Simulation summary

Calculations on an O atom (in C5H7O2; bonded to C, and to 2 Zr of the surface) of reacted acetylacetone (enol) (split into C5H7O2 (on Zr) and H (on O)) on hydroxylated monoclinic ZrO₂(1̄11) surface (4.5 bridging OH/nm²) (adsorbed at an areal density of 0.75/nm²) with r2SCAN on r2SCAN+rVV10 geometries (remark: other products may be lower) yield a ground-state partial charge on O from Bader analysis of -1.27 e, an atoms-in-molecules (AIM) charge on O with the core vacancy present and its charge counted of -0.77 e and an adsorbate Bader electron gain in the core-hole state (overstates charge transfer) of 0.19. Calculations on Ge_La in hexagonal La₂O₃ (charge +1, atom: O with 5 La at 2.39 to 2.85 Å, 3.6 Å from the defect) with r2SCAN meta-GGA yield a ground-state q_Bader(O) of -1.40 e and a change in O Bader charge relative to the perfect crystal of 0.04 e. With r2SCAN meta-GGA, we obtain for an O atom (bonded to 3 Al at 1.72 to 1.82 Å; 2.4 Å from the defect's centre; 3.5 Å into the amorphous Al2O3 from the electrode's outer plane) at an O vacancy (3.9 Å into the amorphous Al2O3 from the electrode's outer plane) in a stack of sandwich of non-crystalline Al₂O₃ between molybdenum (110) slabs enriched in oxygen by 6.2 atoms per nm² (remark: one small model of the interface; the stack has a lower, rebuilt form; includes a wider rearrangement of the stack) a Bader partial charge q of oxygen (ground state) of -1.74 e and an electron gain on the core-hole atom in bands within about 1 eV of the Fermi level of 0.00. With r2SCAN on r2SCAN+rVV10 geometries, we obtain for a surface O atom (bonded to Si, and to Si of the adsorbate; 0.1 Å above the adsorbate-free surface's top heavy atom) beside the adsorbed product of the step O-SiH2(NEt2)* + H → O-SiH(NEt2)* + H2 (earlier: SiH2(NEt2)2 binds at O-H and loses NEt2 as HNEt2) on low-cristobalite SiO₂ (101) facet terminated by single silanols at 4.9/nm² (adsorbed at an areal density of 0.61/nm²) (remark: the product may have lower forms) a ground-state partial charge on O from Bader analysis of -1.63 e and an atoms-in-molecules (AIM) charge on O with the core vacancy present and its charge counted of -0.92 e.